Computed values

Formula	Symmetry	Method	Cell volume per atom [Å³ per atom]
LiRh2As	No. 225	DFT-r2SCAN	13